Simulation summary

reaction Ru(cymene)* → Ru(cyclo[C(CH(CH3)2)CHCHC(CH2)CHCH])* + H* on Ru(0001), cymene: p-cymene; r²SCAN+rVV10//rev-vdW-DF2 (remark: this method puts whole depositions too far uphill); reaction energy relative to isolated adsorbed species, without coadsorbate interactions -0.64 eV